DFT results

## LiW15 in R-3m, far pair
r2SCAN meta-GGA results
shortest distance between the two Li atoms: 5.237 Å

## Nb10LiGa7 in P1, middle pair
r2SCAN meta-GGA results
shortest distance between the two Li atoms: 3.986 Å